DFT results

When PbTi2O5 (C2) is calculated with r2SCAN meta-GGA (remark: doubtful), the electron effective mass is 1.91 electron masses. When Ru2AuAl3 (Cmmm) is calculated with r2SCAN meta-GGA, the density of states within about 0.2 eV of the Fermi level is 0.189 states/eV per atom, the Drude plasma energy (mean over directions) is 4.199 eV and the resistivity times mean free path, ρλ (mean over directions) is 22.70 10⁻¹⁶ Ω m². We ran GGA-PBEsol on Mg2Zn4Se3Te3 (P3m1) and found that its elastic Debye temperature is 224.8 K. We ran GGA-PBEsol on SrPd2GeP (I4mm, #107) and found that its bulk modulus is 102 GPa. When Zr2Al (I4/mcm, #140) (+1.5% [100] uniaxial strain) is calculated with rSCAN, the calculated band gap is 0.00 eV. As measured, unstrained Zr2Al (phase not stated) has a band gap of 0 eV (metallic, no gap). When BeCd2S3 (Cmc21, #36) is calculated with SG4, the mean electronic relative permittivity is 5.987 and the long-wavelength refractive index (mean over directions) is 2.447. We ran GGA-PBEsol on BaAlSiN3 (P21, #4) and found that its transverse speed of sound in a polycrystal is 4.498 km/s and its elastic Debye temperature is 636.9 K. We ran LDA (VWN) on cubic perovskite CsHgF3 (-3.6% biaxial strain parallel to (111)) and found that its calculated band gap is 0.42 eV. We ran r2SCAN+SOC on Hf6Al3CN2 (C2/m, #12) (remark: doubtful) and found that its energy of mixing from Hf2AlN and Hf2AlC in the R-3m structure is -22.51 meV/atom. When YScInN3 (Imm2, #44) is calculated with r2SCAN meta-GGA, the formation energy is -1.35 eV per atom. We ran rSCAN on TiNbW2N4 (Pmm2, #25) (remark: doubtful: it includes the strain energy of another functional's geometry) and found that its formation energy is -0.95 eV per atom. We ran LAK on Mo6SiAs (Pm-3, #200) and found that its density of states within about 0.2 eV of the Fermi level is 0.467 states/eV per atom.